Computed values

Task: estimate the r2SCAN+rVV10 result for Sc2O2S (P63/mmc).
Answer: net spin moment 0.00 Bohr magnetons per atom

Q: What does r2SCAN give for LuNiGa2 (Cmcm)?
A: The current spin polarisation (positive for majority spin) is 0.00 %, the lowest intraband plasma frequency over all polarization directions is 3.45 eV, the ωp (maximum over directions) is 5.06 eV, the ρλ product is 16.5 10⁻¹⁶ Ω m², the best-axis ρλ product is 11.6 10⁻¹⁶ Ω m² and the resistivity × electron MFP, worst axis is 22.0 10⁻¹⁶ Ω m².

Q: What does Boltzmann equation in the hybrid HSE06 give for LaGeSbO6 (P312) (temperature: 300)?
A: The average lattice thermal conductivity at 300 K from the Boltzmann transport equation (HSE06) is 9.37 W m-1 K-1, the lowest principal lattice thermal conductivity (LTC) at 300 K from an HSE06 phonon BTE calculation is 7.64 W m-1 K-1, the lattice thermal conductivity anisotropy ratio κ_max/κ_min at 300 K (BTE, HSE06) is 1.34, the HSE06-BTE average phonon linewidth normalized by frequency at 300 K is 1.13 % and the relative coherence contribution to the lattice thermal conductivity at 300 K (BTE, HSE06) is 2.25 %.

Task: estimate the PBEsol result for HfTaPt6 (P63/mmc).
Answer: net spin moment 0.00 Bohr magnetons per atom

Q: What does r2SCAN with the gap of HSE06, with independent particles give for LiLa2RuO6 (P21/c)?
A: The k_film(365 nm) is 0.22 and the refractive index n of the film at 365 nm is 2.50.

Task: estimate the Meep, on r2SCAN result for Sr2RuTaO6 (C2/m).
Answer: wire-grid polarisation extinction ratio for 365 nm light 10.8 dB and TM transmittance of the wire-grid polarizer at 365 nm 76 %

Q: What does r2SCAN give for Li5TaO5 (C2/m)?
A: The K0 is 110 GPa.

Task: estimate the r2SCAN result for ScPtAl (P63/mmc).
Answer: formation energy from the elements -1.16 eV/atom

Task: estimate the r2SCAN0 result for Bi2Mg4O9 (P-3c1).
Answer: net spin moment 0.00 Bohr magnetons per atom

Q: What does r2SCAN, with independent particles give for Nd4HgS2 (R-3m)?
A: The k_film(365 nm) is 1.52 and the refractive index n of the film at 365 nm is 1.81.

Q: What does G₀W₀@r2SCAN give for orthorhombic lithium thioindate?
A: The Nv*K* (holes, G_0W_0) is 1.2, the minimum directional hole effective mass (G₀W₀) is 1.28 m₀, the G₀W₀ quasiparticle hole mass in the direction of largest mass is 2.01 m₀, the assured hole complexity factor (G0W0) is 1.2 and the assured DOS mass md* for holes from G₀W₀ is 1.68 m₀.

Q: What does r2SCAN give for RhAl5 (I4/mcm)?
A: The TDDFT absorption depth at 30.4 nm is 59.0 nm, the TDDFT absorption depth at 58.4 nm is 44.7 nm, the reflectance at a wavelength of 30.4 nm from time-dependent density functional theory is 0.22 % and the reflectance at a wavelength of 58.4 nm from time-dependent density functional theory is 4 %.

As measured, Mg2NF (I41/amd) has a density of 3.07 g/cm³ (tetragonal, X-ray density, powder X-ray diffraction).
Task: estimate the r2SCAN+rVV10 result for Mg2NF (I41/amd).
Answer: density 3.14 g cm⁻³, formation energy with respect to competing phases 2 meV per atom and cohesive energy per atom 4.40 eV/atom

Q: What does r2SCAN give for Y5Pd2Al3 (Cmcm)?
A: The r2SCAN electron-phonon resistivity at 300 K in the lowest-resistivity direction is 102.59 uOhm cm.

Task: estimate the r2SCAN result for the (100) surface of Cs2Bi2O5 (Imma).
Answer: surface energy γ 0.24 J/m²

Measurements on LiBr (NaCl structure, Fm-3m) find a shear modulus of 15.02 GPa (polycrystal, 298 K, Voigt-Reuss-Hill average of single-crystal constants, from single-crystal elastic constants) and a Young's modulus of 37.67 GPa (polycrystal, 298 K, Voigt-Reuss-Hill average of single-crystal constants, from single-crystal elastic constants).
Task: estimate the r2SCAN+rVV10 result for wurtzite LiBr (P63mc).
Answer: shear modulus of elasticity 7 GPa and E-modulus 19 GPa

Q: What does HSE06 give for Gd3AlO6 (P-1)?
A: The computed minimum direct energy gap is 4.82 eV and the computed energy gap including spin-orbit interaction is 4.79 eV.

Task: estimate the Boltzmann equation in the hybrid HSE06 result for Hg2ZnSe3 (Imm2) (temperature: 300).
Answer: HSE06-BTE average phonon linewidth normalized by frequency at 300 K 4.61 % and relative coherence contribution to the lattice thermal conductivity at 300 K (BTE, HSE06) 6.21 %

Q: What does r2SCAN give for Mo3N2 (R-3m)?
A: The net spin moment is 0.00 Bohr magnetons per atom.

Q: What does r2SCAN0 give for S12A7 (Sr12Al14O33) (I-4)?
A: The high-frequency relative permittivity is 2.53, the lowest zone-center optical phonon frequency is -39 cm⁻¹ and the highest phonon frequency at Γ with the non-analytical term correction is 940 cm⁻¹.

Task: estimate the r2SCAN+rVV10 result for Ga2TeS2 (Cc).
Answer: atomic volume 24.2 Å³/atom

Q: What does ensemble Monte Carlo (on r2SCAN's valleys corrected by HSE06) give for zinc phosphorus trisulfide (Zn2P2S6) (C2/m) (bands: hse06, direction: fastest, kelvin: 700, field: 100, length: 50)?
A: The electron vd,max (700 K) is 0.44 10⁷ cm/s, the electric field to reach 90% of the maximum electron drift velocity at 700 K is 98 kV/cm, the relative decrease in electron velocity between the peak-velocity field and twice that field at 700 K is 14 %, the 700 K electron drift velocity under an applied field of 100 kV/cm is 0.40 10⁷ cm/s, the ensemble-averaged electron energy at a field of 100 kV/cm and a lattice temperature of 700 K is 0.201 eV and the transient electron drift velocity averaged over the initial 50 nm at 100 kV/cm and 700 K is 0.402 10⁷ cm/s.

Q: What does rev-vdW-DF2 give for 2H-NbSe2 (P63/mmc)?
A: The net spin moment is 0.00 Bohr magnetons per atom.

Task: estimate the HSE06 result for scandium(III) telluride (Sc2Te3) (Immm).
Answer: net spin moment 0.00 Bohr magnetons per atom